tetragonal ZrNb2N (P4/nmm, #129), (100) face, film thickness 9.8 Å
functional: r²SCAN+SOC
surface energy γ: 2.4 J/m^2

hexagonal RuCoNi2 (P-6m2, #187), (11-20) face, film thickness 5.1 Å
functional: BEEF-vdW
remark: doubtful: it includes the strain energy of another functional's geometry
surface energy γ: 2.4 J/m^2